Computed values

| crystal | system | functional | remark | result |
|---|---|---|---|---|
| the gas-phase reaction IrCp(chd) → IrCp + chd | chd: 1,3-cyclohexadiene | ωB97M-V//PBE0-D3(BJ) | not checked against measurements | bond dissociation enthalpy, ΔH_298 453.3 kJ mol⁻¹; Gibbs free energy change of the reaction at 298 K and 1 bar 391 kJ mol⁻¹; Gibbs free energy change of the reaction at 500 K and 1 bar 347 kJ mol⁻¹; Gibbs free energy change of the reaction at 700 K and 1 bar 304 kJ mol⁻¹ |
| the gas-phase reaction V(vinyl)4 → V(vinyl)3 + vinyl | - | ωB97M(2)//PBE0-D3(BJ) | not checked against measurements | bond dissociation enthalpy, ΔH_298 217.3 kJ mol⁻¹ |
| gas-phase reaction InH(NMe2)2 → In(NMe2)2 + H | - | ωB97M-V//PBE0-D3(BJ) | not checked against measurements | bond dissociation enthalpy, ΔH_298 300.2 kJ mol⁻¹; Gibbs free energy change of the reaction at 298 K and 1 bar 267 kJ mol⁻¹; Gibbs free energy change of the reaction at 500 K and 1 bar 243 kJ mol⁻¹; Gibbs free energy change of the reaction at 700 K and 1 bar 219 kJ mol⁻¹ |
| gas-phase reaction Zr(nPr)Cl3 → ZrCl3 + nPr | - | CCSD(T)//PBE0-D3(BJ) | not checked against measurements | bond dissociation enthalpy, ΔH_298 281.3 kJ mol⁻¹ |
| gas-phase reaction Ir(MeCp)(cod) → Ir(cod) + MeCp | cod: 1,5-cyclooctadiene | r2SCAN-D4//PBE0-D3(BJ) | not checked against measurements | bond dissociation enthalpy, ΔH_298 444.4 kJ mol⁻¹ |
| gas-phase reaction BCl3(NHMe2) → BCl3 + HNMe2 | - | r2SCAN-D4//PBE0-D3(BJ) | this method missed its lab check | bond dissociation enthalpy, ΔH_298 127.7 kJ mol⁻¹ |
| gas-phase reaction Si(OMe)3(OCH2CF3) → Si(OMe)3 + OCH2CF3 | - | ωB97M-V//PBE0-D3(BJ) | not checked against measurements | bond dissociation enthalpy, ΔH_298 531.9 kJ mol⁻¹; Gibbs free energy change of the reaction at 298 K and 1 bar 472 kJ mol⁻¹; Gibbs free energy change of the reaction at 500 K and 1 bar 430 kJ mol⁻¹; Gibbs free energy change of the reaction at 700 K and 1 bar 387 kJ mol⁻¹ |
| gas-phase reaction MoO2Cl2(NH2Me) → MoO2Cl2 + MeNH2 | - | ωB97M(2)//PBE0-D3(BJ) | this method missed its lab check | bond dissociation enthalpy, ΔH_298 88.3 kJ mol⁻¹ |
| gas-phase reaction FeCpH(CO)2 → FeH(CO)2 + Cp | - | ωB97M(2)//PBE0-D3(BJ) | not checked against measurements; far from the other functionals; a ground state's spin is unsure | bond dissociation enthalpy, ΔH_298 638.8 kJ mol⁻¹ |
| gas-phase reaction Y(nacnac)3 → Y(nacnac)2 + nacnac | nacnac: N,N'-dimethyl-2,4-pentanediiminato | PBE0-D3(BJ) | not checked against measurements; the functionals disagree widely | bond dissociation enthalpy, ΔH_298 429.0 kJ mol⁻¹; ΔS<sub>rxn</sub> at 298 K and 1 bar 234 J/(mol K) |
| gas-phase reaction ZnCl(OH) → Zn(OH) + Cl | - | CCSD(T)//PBE0-D3(BJ) | - | bond dissociation enthalpy, ΔH_298 439.7 kJ mol⁻¹ |
| gas-phase reaction MgCp(nPr) → MgCp + nPr | - | PBE0-D3(BJ) | not checked against measurements | bond dissociation enthalpy, ΔH_298 231.5 kJ mol⁻¹; ΔS<sub>rxn</sub> at 298 K and 1 bar 157 J/(mol K) |
| gas-phase reaction Rh(MeCp)(C4H6) → Rh(C4H6) + MeCp | C4H6: butadiene | CCSD(T)//PBE0-D3(BJ) | not checked against measurements | bond dissociation enthalpy, ΔH_298 458.0 kJ mol⁻¹ |
| the gas-phase reaction Mo(OiPr)6 → Mo(OiPr)5 + OiPr | - | ωB97M(2)//PBE0-D3(BJ) | not checked against measurements | bond dissociation enthalpy, ΔH_298 235.8 kJ mol⁻¹ |
| gas-phase reaction Y(SH)3 → Y(SH)2 + SH | - | ωB97M(2)//PBE0-D3(BJ) | not checked against measurements | bond dissociation enthalpy, ΔH_298 391.9 kJ mol⁻¹ |
| the gas-phase reaction GeCl3(OEt) → GeCl2(OEt) + Cl | - | PBE0-D3(BJ) | - | bond dissociation enthalpy, ΔH_298 371.8 kJ mol⁻¹; ΔS<sub>rxn</sub> at 298 K and 1 bar 146 J/(mol K) |
| gas-phase reaction GaMe3(OH2) → GaMe3 + H2O | - | ωB97M(2)//PBE0-D3(BJ) | this method missed its lab check | bond dissociation enthalpy, ΔH_298 38.2 kJ mol⁻¹ |
| gas-phase reaction Ti(NEt2)4 → Ti(NEt2)3 + NEt2 | - | ωB97M(2)//PBE0-D3(BJ) | not checked against measurements | bond dissociation enthalpy, ΔH_298 335.4 kJ mol⁻¹ |
| gas-phase reaction FeCpI(CO)2 → FeI(CO)2 + Cp | - | ωB97M(2)//PBE0-D3(BJ) | not checked against measurements; far from the other functionals; a ground state's spin is unsure | bond dissociation enthalpy, ΔH_298 501.9 kJ mol⁻¹ |
| gas-phase reaction Sn(NHMe)4 → Sn(NHMe)3 + NHMe | - | ωB97M(2)//PBE0-D3(BJ) | not checked against measurements | bond dissociation enthalpy, ΔH_298 275.9 kJ mol⁻¹ |
| gas-phase reaction GaMe2Br → GaMe2 + Br | - | r2SCAN-D4//PBE0-D3(BJ) | not checked against measurements | bond dissociation enthalpy, ΔH_298 398.1 kJ mol⁻¹ |
| gas-phase reaction GaCl2(Me-amd) → GaCl(Me-amd) + Cl | Me-amd: N,N'-dimethylacetamidinato | ωB97M-V//PBE0-D3(BJ) | not checked against measurements | bond dissociation enthalpy, ΔH_298 439.4 kJ mol⁻¹; Gibbs free energy change of the reaction at 298 K and 1 bar 399 kJ mol⁻¹; Gibbs free energy change of the reaction at 500 K and 1 bar 371 kJ mol⁻¹; Gibbs free energy change of the reaction at 700 K and 1 bar 343 kJ mol⁻¹ |
| gas-phase reaction SbMe2Cl → SbMe2 + Cl | - | r2SCAN-D4//PBE0-D3(BJ) | - | bond dissociation enthalpy, ΔH_298 347.3 kJ mol⁻¹ |
| gas-phase reaction Te(NEtMe)2 → Te(NEtMe) + NEtMe | - | ωB97M(2)//PBE0-D3(BJ) | not checked against measurements | bond dissociation enthalpy, ΔH_298 180.7 kJ mol⁻¹ |